First-principles data

Task: estimate the LAK on r2SCAN geometries result for an O atom (bonded to 2 In and 1 Zn; 2.93 Å from the defect) at interstitial H (charge +1; as a hydroxyl; nearest metals In at 2.5 Å, In at 2.5 Å, Zn at 2.6 Å, In at 2.7 Å and In at 2.7 Å) in underdense amorphous InGaZnO4 of density 4.75 g/cm³ (remark: such values missed their lab check; a learned potential made the glass).
Answer: ¹⁷O quadrupole coupling constant (C_Q) 4.24 MHz